- Ti2Ir2BiSb (titanium iridium bismuth antimonide) (P-4m2, no. 115): SCAN+rVV10 hole mass (harmonic mean over directions) 0.467 m_e
- Cs2KNaOAt2 (Immm): DFT (PBEsol) (remark: doubtful) hole mass (harmonic mean over directions) 2.098 m_e
- HfCs2BrI5 (I4mm, no. 107): AM05 (remark: doubtful) hole mass (harmonic mean over directions) 0.848 m_e
- Au3La3SbP2H3 (R3, no. 146): DFT (PBEsol) (remark: doubtful: the gap is so narrow that the bands may be inverted) hole mass (harmonic mean over directions) 0.219 m_e
- CdSiBr6 (R-3, no. 148): r2SCAN meta-GGA (remark: doubtful) hole mass (harmonic mean over directions) 1.415 m_e
- CsCaI3 (cesium calcium iodide) (Cmcm, no. 63): SG4 hole mass (harmonic mean over directions) 0.969 m_e
- lithium niobate-type TiMgO3: DFT (PBEsol) hole mass (harmonic mean over directions) 1.851 m_e, shear modulus (Hill average) 84.95 GPa, Young's modulus (Hill average) 218.9 GPa, elastic constant C11 320.8 GPa, elastic constant C12 129.9 GPa, elastic constant C13 99.54 GPa
- Zn3PbTe2Se2 (Cmm2, no. 35): PBEsol+D3 hole mass (harmonic mean over directions) 0.608 m_e
- Ag2Al2S2TeSe (P1): r2SCAN meta-GGA hole mass (harmonic mean over directions) 0.488 m_e
- Ba2AuAlO4 (barium gold aluminum oxide) (P4/mmm, no. 123): DFT-LDA (remark: doubtful) hole mass (harmonic mean over directions) 1.281 m_e
- Tl2ZrCl4IBr (Cm): SOGGA (remark: doubtful) hole mass (harmonic mean over directions) 1.273 m_e
- CaAg2Te2 (P-3m1): mBEEF hole mass (harmonic mean over directions) 0.289 m_e
- NaBrCl2 (R-3m, no. 166): DFT (PBEsol) hole mass (harmonic mean over directions) 1.545 m_e
- AgMgCuSe2 (silver magnesium copper selenide) (P2/c, no. 13): rev-vdW-DF2 hole mass (harmonic mean over directions) 0.592 m_e
- IrLiRb2I4Br2 (C2/m, no. 12): r2SCAN meta-GGA hole mass (harmonic mean over directions) 1.879 m_e, highest zone-centre vibration of the computed cell 320.8 cm⁻¹, energy of mixing from Rb2LiIrBr6 and Rb2LiIrI6 in the P-3m1 structure -2.433 meV/atom
- ZrIrP (zirconium iridium phosphide) (F-43m, no. 216): TASK hole mass (harmonic mean over directions) 0.280 m_e